With r2SCAN ΔSCF on r2SCAN+rVV10 geometries, we obtain for an F atom (bonded to C, and to Al of the surface) of intact adsorbed octafluorocyclobutane on bare α-Al2O3(0001) (coverage 0.73 per nm²) (remark: not checked against measurements; less sure, as electrons probably drifted into a level that the hole pulls down) a core-level F 1s binding-energy shift (relative to F bonded to C in gaseous C4F8) of 0.22 eV and a final-state (screening) part of the F 1s shift (relative to F bonded to C in gaseous C4F8) of -1.35 eV.
Calculations on an F atom (in F3Si; bonded to Si; one of 3 alike) of reacted SiF4 (split into F3Si (on O) and F (on Si)) on dehydrated a-SiO2 surface carrying free OH groups (1.4 per nm²) alongside strained, exposed Si atoms (adsorbate coverage of 0.69 per nm²) with r2SCAN ΔSCF on r2SCAN+rVV10 geometries (remark: not checked against measurements; one small patch, and a learned potential made the glass; the surface is metastable, as it has a lower form; other products may be lower) yield a core-level F 1s binding-energy shift (relative to F bonded to Si in gaseous SiF4) of -1.28 eV, an initial-state part of the F 1s shift (relative to F bonded to Si in gaseous SiF4) of 0.03 eV and a final-state (screening) part of the F 1s shift (relative to F bonded to Si in gaseous SiF4) of -1.31 eV.